First-principles data

| Formula | Symmetry | Case | Theory | Computed band gap [eV] |
|---|---|---|---|---|
| BaSeS₂ | P4̄2₁m, no. 113 | - | G0W0 with spin-orbit coupling | 2.70 |
| NbHf₂O₆ | P2₁/c, no. 14 | - | r2SCAN | 0.22 |
| PbBa₃Po₃Te | Pm3̄m, no. 221 | - | HSE06 with spin-orbit coupling | 0.00 |
| ReTe₂Cl₁₂ | P1̄, no. 2 | - | HSE06 | 2.54 |
| Mo₂AlSr₂Ba₂LiO₁₂ | I4₁/amd, no. 141 | - | HSE06 | 3.32 |
| Ac6OsO12 | R-3 | - | HSE06 | 1.46 |
| ScTiCN | R3m | - | HSE06 | 0.00 |
| CdAg₂SiTe₂Se₂ | C2, no. 5 | - | HSE06 | 1.33 |
| VCs₄S₅ | C2/m, no. 12 | - | HSE06 | 2.24 |
| cubic perovskite VRbF₃ | - | - | r²SCAN+U | 3.27 |
| VNbO₅ | Cm, no. 8 | - | r2SCAN | 2.10 |
| Be₇Si₂O₁₁ | Pna2₁, no. 33 | - | HSE06 | 8.29 |
| OsReMo₃Ta₃ | Ia3̄, no. 206 | - | r2SCAN | 0.00 |
| RuTi₂InO₅ | Pmma, no. 51 | NSP calculation | r²SCAN+U | 0.00 |
| Ag₄ZrAs₃ | Cm, no. 8 | - | r²SCAN+rVV10 | 0.00 |
| MoTaO₄ | P2/c, no. 13 | - | HSE06 | 2.52 |